First-principles data

Within ωB97M-V/C-PCM//B3LYP-D4, aqueous H2O2 oxidation, with HCl participating, of the Ge–Si bond in a cluster mimicking SiGe (GeH2(SiH3)-SiH3) (extra explicit H2O: 3, etchant: 1 M and preassociated, oxidation: single-step) (remark: this method missed its lab check) is found to have an activation Gibbs energy ΔG‡ with respect to separated reactants, Ge–O and Si–O bonds forming, Ge–Si and O–O bonds breaking, 2 H transfers, 25 °C of 139.0 kJ/mol.